1. orthorhombic Pd1 Y1 Zn4 (space group Cmcm): r2SCAN meta-GGA real part of the dielectric constant at a wavelength of 633 nm -15, imaginary part of the relative permittivity at 633 nm 14
2. LaPt3Sn (space group P4mm): r2SCAN meta-GGA real part of the dielectric constant at a wavelength of 633 nm -1.5, imaginary part of the relative permittivity at 633 nm 25
3. orthorhombic Al3 Rh1 Sc2 Si2 Y1 (space group Amm2): r2SCAN meta-GGA real part of the dielectric constant at a wavelength of 633 nm 9.1, imaginary part of the relative permittivity at 633 nm 20
4. orthorhombic Al1 B4 Cr1 (space group Immm): r2SCAN meta-GGA real part of the dielectric constant at a wavelength of 633 nm 7.9, imaginary part of the relative permittivity at 633 nm 12
5. hexagonal B1 Co4 U1 (space group P6/mmm): r2SCAN meta-GGA real part of the dielectric constant at a wavelength of 633 nm 0.06, imaginary part of the relative permittivity at 633 nm 32
6. orthorhombic Au1 Ga2 In1 Sr1 (space group Imm2): r2SCAN meta-GGA real part of the dielectric constant at a wavelength of 633 nm -7.4, imaginary part of the relative permittivity at 633 nm 19
7. CaCo2B2 (space group I4/mmm): r2SCAN meta-GGA real part of the dielectric constant at a wavelength of 633 nm 0.22, imaginary part of the relative permittivity at 633 nm 12
8. orthorhombic Cr5 Ga1 (space group Cmmm): r2SCAN meta-GGA real part of the dielectric constant at a wavelength of 633 nm 8.7, imaginary part of the relative permittivity at 633 nm 20
9. tetragonal Ba1 Eu2 O5 Pt1 (space group P-4b2): r2SCAN meta-GGA real part of the dielectric constant at a wavelength of 633 nm 4.8, imaginary part of the relative permittivity at 633 nm 0.63
10. YSc2AuC (space group P4/mmm): r2SCAN meta-GGA real part of the dielectric constant at a wavelength of 633 nm 5.7, imaginary part of the relative permittivity at 633 nm 14
11. orthorhombic Pd5 Pt6 Sc1 (space group Immm): r2SCAN meta-GGA real part of the dielectric constant at a wavelength of 633 nm -17, imaginary part of the relative permittivity at 633 nm 21
12. rhombohedral Ge1 S3 Se3 Y8 (space group R-3m): r2SCAN meta-GGA real part of the dielectric constant at a wavelength of 633 nm -1.6, imaginary part of the relative permittivity at 633 nm 6.2
13. Ir5Zn2GeB2 (space group P4/mbm): r2SCAN meta-GGA real part of the dielectric constant at a wavelength of 633 nm 9.0, imaginary part of the relative permittivity at 633 nm 19
14. Sc2Cu6Al (space group P-3m1): r2SCAN meta-GGA real part of the dielectric constant at a wavelength of 633 nm -12, imaginary part of the relative permittivity at 633 nm 11
15. tetragonal Co1 Ga1 Ni1 V1 (space group I-4m2): r2SCAN meta-GGA real part of the dielectric constant at a wavelength of 633 nm 24, imaginary part of the relative permittivity at 633 nm 31
16. orthorhombic Ga8 Ni3 Pd2 (space group Cmmm): r2SCAN meta-GGA real part of the dielectric constant at a wavelength of 633 nm -6.1, imaginary part of the relative permittivity at 633 nm 11
17. orthorhombic Ca2 P3 Rh3 (space group Pmmn): r2SCAN meta-GGA real part of the dielectric constant at a wavelength of 633 nm 1.0, imaginary part of the relative permittivity at 633 nm 17
18. TiCoPdSn (space group I-4m2): r2SCAN meta-GGA real part of the dielectric constant at a wavelength of 633 nm 8.9, imaginary part of the relative permittivity at 633 nm 20
19. tetragonal Ca1 Pt2 Sc2 (space group I4/mmm): r2SCAN meta-GGA real part of the dielectric constant at a wavelength of 633 nm -3.7, imaginary part of the relative permittivity at 633 nm 15
20. YZn4 (space group I4/mmm): r2SCAN meta-GGA real part of the dielectric constant at a wavelength of 633 nm -7.8, imaginary part of the relative permittivity at 633 nm 7.5
21. Sc2Ga3Sn3 (space group Pmmm): r2SCAN meta-GGA real part of the dielectric constant at a wavelength of 633 nm -19, imaginary part of the relative permittivity at 633 nm 30
22. cubic Ga1 Hf4 S8 (space group F-43m): r2SCAN meta-GGA real part of the dielectric constant at a wavelength of 633 nm 3.2, imaginary part of the relative permittivity at 633 nm 1.5
23. orthorhombic Ge1 Pd1 Ta1 (space group Pnma): r2SCAN meta-GGA real part of the dielectric constant at a wavelength of 633 nm 6.3, imaginary part of the relative permittivity at 633 nm 21
24. ZrNb2B4 (space group Immm): r2SCAN meta-GGA real part of the dielectric constant at a wavelength of 633 nm 1.7, imaginary part of the relative permittivity at 633 nm 23